First-principles data

Ba₄Si₃Br₂ in P2₁/c, No. 14 / r2SCAN+rVV10 / elastic constant (C46): -3.4 GPa
niobium chromium carbide Nb₂Cr₂C₃ in C2/m, No. 12 / DFT (r2SCAN) / elastic constant (C44): 151 GPa / elastic constant (C55): 119 GPa / elastic constant (C66): 203 GPa / elastic constant (C15): -1.9 GPa / elastic constant (C25): -32.2 GPa / elastic constant (C35): 3.1 GPa
MgRuNbO6 in P42nm / DFT (r2SCAN) / elastic constant (C11): 238 GPa / elastic constant (C12): 170 GPa / elastic constant (C13): 125 GPa / elastic constant (C33): 393 GPa / elastic constant (C44): 83.3 GPa / elastic constant (C66): 188 GPa
magnesium ruthenium hydride Mg₂RuH₆ in Fm-3m, No. 225 / DFT (r2SCAN) / elastic constant (C11): 162 GPa / elastic constant (C12): 41.0 GPa / elastic constant (C44): 55.4 GPa
intermetallic Ni₉Cu₂Ga in P4/mmm, No. 123 / DFT (r2SCAN) / elastic constant (C11): 265 GPa / elastic constant (C12): 174 GPa / elastic constant (C13): 174 GPa / elastic constant (C33): 265 GPa / elastic constant (C44): 125 GPa / elastic constant (C66): 128 GPa
ordered SnTe₀.₅S₀.₅ in Pmc2₁, No. 26 / r2SCAN+rVV10 / elastic constant (C44): 16.9 GPa / elastic constant (C55): 16.1 GPa / elastic constant (C66): 36.1 GPa
CaCoRu2B2 in Cmmm / DFT (r2SCAN) / elastic constant (C44): 81.6 GPa / elastic constant (C55): 127 GPa / elastic constant (C66): 57.7 GPa
ordered Ca₃Mg₀.₅Zn₀.₅ in I4/mmm, No. 139 / DFT (r2SCAN) / elastic constant (C11): 38.1 GPa / elastic constant (C12): 10.2 GPa / elastic constant (C13): 17.4 GPa / elastic constant (C33): 30.8 GPa / elastic constant (C44): 19.7 GPa / elastic constant (C66): 15.6 GPa
Mg4TaPd5 in P4/mmm / DFT (r2SCAN) / elastic constant (C11): 202 GPa / elastic constant (C12): 68.2 GPa / elastic constant (C13): 98.9 GPa / elastic constant (C33): 149 GPa / elastic constant (C44): 75.8 GPa / elastic constant (C66): 46.6 GPa
GeSiTe₃ in P-31m, No. 162 / r2SCAN+rVV10 / elastic constant (C11): 75.3 GPa / elastic constant (C12): 32.0 GPa / elastic constant (C13): 13.8 GPa / elastic constant (C33): 35.2 GPa / elastic constant (C44): 7.1 GPa / elastic constant (C15): 4.0 GPa
BaPd₂GeAs in I4/mmm, No. 139 / DFT (r2SCAN) / elastic constant (C11): 132 GPa / elastic constant (C12): 58.4 GPa / elastic constant (C13): 60.7 GPa / elastic constant (C33): 115 GPa / elastic constant (C44): 44.5 GPa / elastic constant (C66): 27.1 GPa
intermetallic Ca₂Pd₂In₃ in C2/m, No. 12 / DFT (r2SCAN) / elastic constant (C46): -0.5 GPa